First-principles data

crystal	symmetry	system	method	remark	result
hexagonal niobium disilicide	No. 180	Cu in solid solution, chemical potentials bounded by the elemental phases or spontaneous vacancy formation, competing compounds not considered	PBEsol on r2SCAN geometries	the same calculation in r2SCAN missed its lab check	equilibrium activation energy of diffusion by Si vacancies, from its most stable site (Nb-rich) 2.70 eV; equilibrium activation energy of diffusion by Si vacancies, from its most stable site (Si-rich) 3.69 eV
orthorhombic rhodium silicide	No. 62	Zn in solid solution, chemical potentials bounded by the elemental phases or spontaneous vacancy formation, competing compounds not considered	optB86b-vdW on r2SCAN geometries	the same calculation in r2SCAN missed its lab check	equilibrium activation energy of diffusion by Si vacancies, from its most stable site (Rh-rich) 2.11 eV; equilibrium activation energy of diffusion by Si vacancies, from its most stable site (Si-rich) 4.68 eV